1. Cu (space group Fm-3m), cleavage through a sheet of interstitial O in the (100) plane, 3.92 O per nm² or 1 per 4 primitive cells of the plane, neutral cell, cut between atomic planes 1.79 Å apart: r²SCAN+rVV10 on r²SCAN geometries (remark: not checked against measurements) change in rigid work of separation per O atom relative to the pure crystal -1.71 eV, maximum traction under rigid separation (estimated at the r2SCAN peak-traction opening) 18.9 GPa, relative change in maximum cleavage stress with respect to the pristine crystal, estimated at the separation where the r²SCAN traction peaks -25.1 %